In-site Al with added H close to the a-Al$_2$O$_3$/a-In$_3$GaZn$_2$O$_8$ interface (z = 0.1 Å into amorphous Al$_2$O$_3$, with z = 0 at interface 1) was studied in TASK (remark: one site in one model; one charge is only metastable; the glass itself may hold the carrier; includes a wider rearrangement of the stack; the same calculation in HSE06 missed its lab check), where its transition level above valence band of amorphous In3GaZn2O8 (+2/+1) equals -0.93 eV.

O interstitial near the amorphous HfO$_2$/amorphous In$_3$GaZn$_2$O$_8$ interface (a-In$_3$GaZn$_2$O$_8$, 4.3 Å from interface 2, neighbours 1 In + 2 O at q = +2, 3 In + 1 Zn at q = -2) was studied in HSE06 (remark: one site in one model; the glass itself may hold the carrier; includes a wider rearrangement of the stack; not converged with the cell's size; this method missed its lab check), where its transition level above valence band of amorphous In3GaZn2O8 (0/-2) equals 1.34 eV, its transition level below conduction band of amorphous In3GaZn2O8 (0/-2) equals 0.92 eV, its transition level above valence band of amorphous HfO2 (0/-2) equals 1.48 eV and its transition level below conduction band of amorphous HfO2 (0/-2) equals 4.07 eV.